Calculated properties

formula, symmetry, theory, remark, highest phonon wavenumber at q = 0 (without LO–TO splitting) [cm⁻¹]
cubic Eu1 Pt1 Si1, P2_13, DFT-r2SCAN, without LO-TO splitting, 402